First-principles data

[AMSET without the carriers' screening of phonons (r2SCAN's bands fitted to HSE06's, with spin-orbit coupling)] In6 S7 (P2₁/m), temperature: 900, bands: hse06, carriers: holes, doping: 19: S (AMSET, p = 10¹⁹ cm⁻³, T = 900 K) = 331 μV K⁻¹, AMSET power factor S²σ at optimal hole doping at 900 K = 1.6 μW/(cm K²), doping-optimised p-type AMSET power factor along the most favourable axis at 900 K = 2.8 μW/(cm K²), AMSET p-type PF_best/PF_worst at 900 K and the optimal doping for the best axis = 8.6, ZT_max (p-type, T = 900 K, κph assumed) = 0.13
[HSE] BaGa4Te7 (Pmn21): theoretical band gap = 1.82 eV
[r2SCAN, from the optical spectrum] Ca5 Rh1 Sm2 (C2/m): conduction-electron plasma energy = 2.31 eV
[G₀W₀@r2SCAN] As1 Ga2 Ge1 (P-4m2): G0W0 quasiparticle lifetime of electrons 2 eV above the Fermi level = 23.1 fs, inelastic mean free path (IMFP) of 2 eV electrons from G₀W₀ = 14.1 nm, inelastic mean free path (IMFP) of 5 eV electrons from G₀W₀ = 2.2 nm, hot-hole lifetime at 2 eV (G0W0) = 4.1 fs, G0W0 hole inelastic mean free path at 2 eV = 2.4 nm